Computed values

According to r²SCAN, As₃Sn [Pmm2] has a volume of 23.3 Å³/atom.